{"compound": "hydrogen-covered Si(001)-(2×1) surface, apart from the reaction site, with one germanium atom in the nearest equivalent top-layer site that has no bond to the reaction site", "system": "reaction Si2H6(g) → SiH3* + SiH3* (dissociative adsorption) at the two atoms of one dimer (bare Si and bare Si), 2.36 nm² surface cell", "method": "r2SCAN+rVV10", "length of the new Si-Si bond in the product (shorter of two) [Å]": 2.34, "length of the new Si-Si bond in the product (longer of two) [Å]": 2.34}
{"compound": "rebonded SB steps on clean Si(001)-(2×1)", "system": "reaction SiH4(g) → SiH3* + H* (dissociative adsorption) at the two atoms of the upper terrace's last dimer (bare Si and bare Si), 4.73 nm² surface cell", "method": "r2SCAN+rVV10", "remark": "the steps were kept buckled, though a level form with spins is lower in some methods", "length of the new Si-Si bond in the product [Å]": 2.34, "length of the new H-Si bond in the product [Å]": 1.49}
{"compound": "H-terminated 4H-SiC(000-1) with bilayer steps", "system": "reaction SiHCl(g) + H* → SiH2Cl* (insertion in a surface bond) at a surface Si atom at a step's edge, 2.62 nm² surface cell", "method": "r2SCAN+rVV10", "length of the new Si-Si bond in the product [Å]": 2.39, "length of the new Si-H bond in the product [Å]": 1.48}
{"compound": "otherwise H-covered Si(001)-2×1, with one As atom in the nearest like top site that isn't bonded to the site", "system": "reaction Si2H6(g) → SiH3* + SiH3* (dissociative adsorption) at the two atoms of one dimer (bare Si and bare Si), no H on As, 2.36 nm² cell", "method": "r2SCAN+rVV10", "length of the new Si-Si bond in the product (shorter of two) [Å]": 2.34, "length of the new Si-Si bond in the product (longer of two) [Å]": 2.34}
{"compound": "clean Si(001)-(2×1) with one subsurface Ga atom just below the reaction site", "system": "reaction Si2H6(g) → Si2H5* + H* (dissociative adsorption) at the two atoms of one dimer (bare Si and bare Si), 2.36 nm² surface cell", "method": "r2SCAN+rVV10", "length of the new Si-Si bond in the product [Å]": 2.34, "length of the new H-Si bond in the product [Å]": 1.49}
{"compound": "clean Si0.25Ge0.75(001) surface with (2×1) periodicity", "system": "reaction SiH4(g) → SiH3* + H* (dissociative adsorption) at the two atoms of one dimer (bare Si and bare Si), 2.51 nm² surface cell", "method": "r2SCAN+rVV10", "remark": "one random arrangement of the alloy", "length of the new Si-Si bond in the product [Å]": 2.33, "length of the new H-Si bond in the product [Å]": 1.49}
{"compound": "H-covered pseudomorphic Si0.75Ge0.25(001)-2×1 with the in-plane lattice of Si, film strain −1.0%", "system": "reaction SiCl2(g) + H* → SiHCl2* (insertion in a surface bond) at a surface Si atom, 2.36 nm² surface cell", "method": "r2SCAN+rVV10", "remark": "one random arrangement of the alloy", "length of the new Si-Si bond in the product [Å]": 2.33, "length of the new Si-H bond in the product [Å]": 1.48}